Simulation summary

Task: estimate the r²SCAN+rVV10 result for a surface O atom (bonded to H and Si, and to Mg of the adsorbate; 0.2 Å above the adsorbate-free surface's top heavy atom) beside intact adsorbed MgCp2 on α-cristobalite SiO$_2$(101) slab with single (Q3) silanols at a coverage of 4.9 nm⁻² (coverage 0.61 per nm²) (remark: partly dissociated, with a bond stretched by over 18%).
Answer: d_O-H 0.99 angstrom, d_O-Si 1.65 angstrom and O–Mg bond length to the adsorbate 2.04 angstrom

Q: What does r²SCAN+rVV10 give for a surface O atom (bonded to H and 2 Al, and to Al of the adsorbate; donating 2 H bonds to O; 0.1 Å above the adsorbate-free surface's top heavy atom) beside intact adsorbed AlMe2(OiPr) on hydroxyl-covered (0001) face of alpha-Al$_2$O$_3$ bearing 15.3 bridged OH groups per square nanometre (coverage 0.73 per nm²)?
A: The d_O-H is 0.99 angstrom, the shortest O-Al bond distance is 1.91 angstrom, the maximum bond distance r$_{max}$(O–Al) is 2.14 angstrom, the O–Al bond length to the adsorbate is 1.91 angstrom and the min. donated HB length (H···O) is 1.97 angstrom.